We ran r²SCAN+rVV10 on glassy Hf$_{0.36}$Al$_{0.24}$Ti$_{0.23}$Si$_{0.17}$O$_{x}$ (remark: a learned potential made the glass) and found that its density is 5.656 g/cm³, its Young's modulus is 125 GPa, its mean coordination of the cations is 5.40, its mean bond length is 1.949 Å and its formation energy is -3.36 eV/atom. When amorphous Si61Al39 oxynitride with 33% N is calculated with r²SCAN+rVV10 (remark: a learned potential made the glass), the density is 2.880 g/cm³, the Young's modulus is 149 GPa, the mean coordination of the cations is 4.11, the mean bond length is 1.738 Å and the formation energy is -2.34 eV/atom. We ran a learned potential on glassy As–Te (31 at.% As and 69 at.% Te) and found that its density is 5.540 g/cm³, its number density is 29.99 atoms/nm³ and its mean coordination is 2.572. We ran r²SCAN+rVV10 on amorphous In61Zn39 oxide (remark: a learned potential made the glass) and found that its density is 6.486 g/cm³, its Young's modulus is 103 GPa, its mean coordination of the cations is 5.00, its mean bond length is 2.104 Å and its formation energy is -1.69 eV/atom. When amorphous Si82Ge12Al6 oxide is calculated with r²SCAN+rVV10 (remark: a learned potential made the glass), the density is 2.391 g/cm³, the Young's modulus is 66.6 GPa, the mean coordination of the cations is 3.99, the mean bond length is 1.640 Å and the formation energy is -2.83 eV/atom. When amorphous Sn80Al20 oxide is calculated with r²SCAN+rVV10 (remark: a learned potential made the glass), the density is 6.089 g/cm³, the Young's modulus is 131 GPa, the mean coordination of the cations is 5.70, the mean bond length is 2.027 Å and the formation energy is -1.99 eV/atom. When glassy Ga–Ge–Te (22 at.% Ga, 25 at.% Ge and 53 at.% Te) is calculated with r²SCAN+rVV10 (remark: a learned potential made the glass), the density is 5.363 g/cm³, the Young's modulus is 31.0 GPa, the mean coordination is 3.17, the mean bond length is 2.677 Å and the formation energy is -0.122 eV/atom. When melt-quenched amorphous Co–Zr–B (87 at.% Co, 7 at.% Zr and 6 at.% B) is calculated with r2SCAN (remark: a learned potential made the glass), the density is 8.532 g/cm³, the mean coordination is 12.5, the mean bond length is 2.531 Å and the formation energy is 0.0326 eV/atom. When glassy Sb–Te–Se (6 at.% Sb, 85 at.% Te and 9 at.% Se) is calculated with r²SCAN+rVV10 (remark: a learned potential made the glass), the density is 5.704 g/cm³, the Young's modulus is 19.6 GPa, the mean coordination is 2.32, the mean bond length is 2.827 Å and the formation energy is 0.0983 eV/atom. When melt-quenched amorphous Fe–Co–B (44 at.% Fe, 34 at.% Co and 22 at.% B) is calculated with r2SCAN (remark: a learned potential made the glass), the density is 7.719 g/cm³, the mean coordination is 12.2, the mean bond length is 2.434 Å and the formation energy is -0.000915 eV/atom. When amorphous Si75B14Al11 oxide is calculated with r²SCAN+rVV10 (remark: a learned potential made the glass), the density is 2.258 g/cm³, the Young's modulus is 61.2 GPa, the mean coordination of the cations is 3.88, the mean bond length is 1.607 Å and the formation energy is -2.92 eV/atom. When melt-quenched amorphous Fe–Ni–B (65 at.% Fe, 14 at.% Ni and 21 at.% B) is calculated with r2SCAN (remark: a learned potential made the glass), the density is 7.487 g/cm³, the mean coordination is 12.1, the mean bond length is 2.451 Å and the formation energy is 0.0118 eV/atom.